Computed values

1. MnCa2Cl6 (C2/m, #12), element: Mn: PBEsol+U+V average U value from linear response theory 4.95 eV, linear-response inter-site V averaged over the ligands 0.05 eV, PBEsol+U+V d-orbital weight at the VBM 17 %
2. AuNaO2 (C2/m, #12): r2SCANh calculated smallest direct band-gap energy Eg,dir 3.01 eV, calculated band gap in the presence of spin-orbit coupling 2.65 eV, density ρ 7.91 g/cm3, energy above the lowest-energy combination of other phases 6 meV per atom
3. alpha-AuSe (C2/m, #12): r2SCAN+rVV10 energy liberated on incorporation of O2 2.09 eV per molecule, O2 mass uptake (step 1) 11.6 %
4. beta-BaV2P4O14: r2SCAN+U (remark: the magnetic order is undecided) magnetization M 0.19 Bohr magnetons per atom
5. AlKC (P4/nmm, #129): r²SCAN formation energy 0.10 eV/atom
6. ThY2CaO6 (P-3m1, #164): HSE06 calculated band gap Eg 5.87 eV
7. V11Rb6O28 (Cm, #8): r2SCAN+U volume per atom 15.4 Å3/atom
8. MgCs2H4 (Pnma, #62): HSE06 calculated smallest direct band-gap energy Eg,dir 4.88 eV